Computed values

| Compound | Symmetry | Functional | E_form [eV/atom] |
|---|---|---|---|
| Pb3S2Se | P-3m1 | PET-OMAD-S (machine-learned potential) | -0.54 |
| LiNa2BN2 | No. 139 | r2SCAN | -0.57 |
| LaYCo2Ge2Si4 | Amm2 | HSE06 | -0.56 |
| Zr2TiNi | P4/mmm | PET-OMat-S (machine-learned potential) | -0.19 |